Calculated properties

* silver aluminum sulfide in R3m, no. 160: AM05 relative energy vs. the Ama2 polymorph -93.89 meV atom⁻¹
* Ti2TaIr in P42/mmc: HSE06 hybrid DFT (remark: doubtful: it includes the strain energy of another functional's geometry) relative energy vs. the Ama2 polymorph 3.48 meV atom⁻¹
* CrBrI₂ in Amm2, no. 38: N12-SX (remark: not the ground state; doubtful: it includes the strain energy of another functional's geometry) relative energy vs. the Ama2 polymorph -1.64 meV atom⁻¹